At the r2SCAN+rVV10 level, MgGa$_2$SnN$_4$ [No. 121] shows a m$_e$* of 0.16 m_0.

At the DFT (PBEsol) level, CsPd$_2$H [No. 227] shows a m$_e$* of 0.48 m_0.

At the r2SCAN meta-GGA level, ZnInGaTe$_4$ [No. 82] (remark: doubtful) shows a m$_e$* of 0.14 m_0.

At the r2SCAN meta-GGA level, BeCd3Te3S [Cm] shows a m$_e$* of 0.14 m_0.

At the HSE06 hybrid DFT level, SnB$_2$O$_3$Br$_2$ [No. 157] shows a m$_e$* of 1.40 m_0.

At the r2SCAN meta-GGA level, YCuS$_2$ [No. 10] shows a m$_e$* of 0.46 m_0.

According to N12, LiZnAs [No. 129] has a m$_e$* of 0.59 m_0.

According to DFT (PBEsol), Tl$_2$ZnSiTe$_4$ [No. 121] (remark: doubtful: the gap is so narrow that the bands may be inverted) has a m$_e$* of 0.36 m_0.

According to rev-vdW-DF2, ScTl$_2$InCl$_6$ [No. 146] has a m$_e$* of 1.33 m_0.

According to PBEsol+U, BiNbO$_4$ [No. 60] has a m$_e$* of 1.23 m_0.

At the MVS level, Be2CuAlS4 [I-42m] shows a m$_e$* of 0.43 m_0.

According to DFT (PBEsol), Al3PAsSb [Imm2] (remark: doubtful) has a m$_e$* of 0.33 m_0.

According to r2SCAN meta-GGA, GaSc$_4$InN$_6$ [No. 156] has a m$_e$* of 0.38 m_0.

According to HISS, MgHg$_4$Te$_5$ [No. 160] has a m$_e$* of 0.05 m_0.

According to DFT (PBEsol), Sr2MnZnO2Te2 [Cm] has a m$_e$* of 1.48 m_0.

According to mBJ, Al$_4$As$_3$Sb [No. 160] has a m$_e$* of 0.37 m_0.